Computed values

At the r2SCAN+D3(BJ)-ATM+SOC level, a Ga_Si center in WSiC2 (P63mc, no. 186) (1 in 8) (remark: doubtful: it includes the strain energy of another functional's geometry) shows an energy of substitution of 1.05 eV.
At the MACE-MPA-0 (machine-learned potential) level, a Bi_Te center in ordered W0.5Mo0.5SeTe (P-6m2, no. 187) (1 in 8) (remark: doubtful: it includes the strain energy of another functional's geometry) shows an energy of substitution of 1.03 eV.
According to DFT-PBE, a Mo_V center in body-centered cubic vanadium (1 in 32) has an energy of substitution of -0.32 eV.
According to DFT-r2SCAN, a B_C center in Zr2CSn MAX phase (P63/mmc, no. 194) (1 in 8) (remark: doubtful) has an energy of substitution of 0.84 eV.
According to PET-OMAD-S (machine-learned potential), a Ge_In center (next to 3 As and 1 Sb) in ordered In0.5Al0.5Sb0.5As0.5 (P3m1, no. 156) (1 in 9) has an energy of substitution of 0.79 eV.
At the DFT-PBEsol level, a La_Mg center (site 2 of 2) in magnesium cadmium zinc oxide Mg2CdZn3O6 (Cm, no. 8) (1 in 6) shows an energy of substitution of -0.45 eV.
According to DFT-PBE, a Sr_Ba center (site 2 of 2) in barium zirconium hafnium oxide Ba3Zr2HfO9 (P-3m1, no. 164) (1 in 6) has an energy of substitution of 0.23 eV.
At the RPBE level, a Pd_Ir center in face-centered cubic iridium (1 in 27) (remark: doubtful: it includes the strain energy of another functional's geometry) shows an energy of substitution of 0.54 eV.
According to DFT-PBE, In substituting for Ir in IrPtSi2 (P21/m) (1 in 8) (remark: doubtful: it includes the strain energy of another functional's geometry) has an energy of substitution of 3.76 eV.
At the SevenNet-0+D3(BJ) (machine-learned potential) level, an Al_Zn center (site 2 of 2) in ordered Hg0.25Cd0.25Zn0.5S (P3m1, no. 156) (1 in 8) shows an energy of substitution of -0.72 eV.
According to RPBE, a Ga_Sn center in a sheet of SnSb2Te4 (1 in 4) (remark: doubtful: it includes the strain energy of another functional's geometry) has an energy of substitution of 0.48 eV.
At the r2SCAN+rVV10 level, a C_Se center in PdTeSe (P3m1, no. 156) (1 in 9) (remark: doubtful: it includes the strain energy of another functional's geometry) shows an energy of substitution of 4.70 eV.
At the DFT-r2SCAN level, Ti substituting for V in LuVS4 (I41/amd) (1 in 6) (remark: doubtful: it includes the strain energy of another functional's geometry) shows an energy of substitution of -0.19 eV.
At the PET-OMAD-S (machine-learned potential) level, Ga substituting for Ge in GeSi7 (Pmm2) (1 in 4) shows an energy of substitution of 0.27 eV.
According to DFT-PBE, an In_Pd center in LaPdCu4 intermetallic (R3m, no. 160) (1 in 4) (remark: doubtful: it includes the strain energy of another functional's geometry) has an energy of substitution of 1.18 eV.
At the PBEsol+D3(BJ) level, a Mg_Sb center in rhombohedral antimony tritelluride (1 in 14) (remark: doubtful: it includes the strain energy of another functional's geometry) shows an energy of substitution of -1.47 eV.
According to DFT-r2SCAN, a Ni_Si center in cubic strontium disilicide (1 in 16) has an energy of substitution of -0.30 eV.
According to r2SCAN+D3(BJ), a Hg_Ga center (site 1 of 4) in ordered In0.25Ga0.5Al0.25As (R3m, no. 160) (1 in 12) (remark: doubtful: it includes the strain energy of another functional's geometry) has an energy of substitution of 1.68 eV.
At the SevenNet-l3i5+D3(BJ) (machine-learned potential) level, an In_Hf center in ordered Zr0.5Hf0.5O2 (P-4m2, no. 115) (1 in 4) shows an energy of substitution of 7.63 eV.
At the PET-OMat-S (machine-learned potential) level, a Ta_Sn center in barium tin titanium oxide Ba2SnTiO6 (Fm-3m, no. 225) (1 in 4) shows an energy of substitution of -4.54 eV.
According to DFT-PBE, Pd substituting for Cu in Cu2O (Pn-3m) (1 in 32) has an energy of substitution of 0.46 eV.
At the PBE+D3(BJ) level, Sb substituting for Se (next to 2 Pt and 1 Sn) in SnPtS2Se2 (Pm) (1 in 8) shows an energy of substitution of 0.59 eV.
At the PET-OMat-S (machine-learned potential) level, Cu substituting for Pd in PdCoSi4 (P4/mmm) (1 in 4) shows an energy of substitution of 1.20 eV.
At the MS2 level, S substituting for P (site 3 of 6) in Ga5BP6 (P3m1) (1 in 18) (remark: doubtful: it includes the strain energy of another functional's geometry) shows an energy of substitution of 0.61 eV.
At the PBE+D3(BJ) level, a P_S center (site 5 of 6) in ordered W0.5Mo0.5S1.5Te0.5 (P3m1, no. 156) (1 in 18) shows an energy of substitution of 1.56 eV.
According to SevenNet-l3i5 (machine-learned potential), a Cl_O center in ordered Mg0.5Zn0.5O (R-3m, no. 166) (1 in 14) has an energy of substitution of 4.04 eV.
At the MACE-MPA-0 (machine-learned potential) level, a Fe_Mo center (site 2 of 2) in zirconium niobium molybdenum sulfide ZrNbMo2S8 (P3m1, no. 156) (1 in 6) (remark: doubtful: it includes the strain energy of another functional's geometry) shows an energy of substitution of 2.45 eV.
At the DFT-PBEsol level, Bi substituting for Ge (site 5 of 6) in SiGe (P3m1) (1 in 18) shows an energy of substitution of 1.41 eV.
At the DFT-PBE level, Zr substituting for Ta in Sr2TiTaO6 (I4/m) (1 in 4) (remark: doubtful: it includes the strain energy of another functional's geometry) shows an energy of substitution of -1.48 eV.
According to SevenNet-0 (machine-learned potential), an Ir_Os center in osmium (P63/mmc, no. 194) (1 in 36) has an energy of substitution of -0.01 eV.
According to MACE-MPA-0+D3(BJ) (machine-learned potential), a Zn_Al center in alpha-rubidium tetrafluoroaluminate (P4/mbm, no. 127) (1 in 4) has an energy of substitution of 7.42 eV.
According to PET-OMat-S (machine-learned potential), P substituting for S (site 2 of 3) in wurtzite-stannite Cu2CdGeS4 (Pmn21) (1 in 16) has an energy of substitution of 1.00 eV.